DFT results

1. Mn3B4 (Immm): r²SCAN cohesive energy 5.31 eV per atom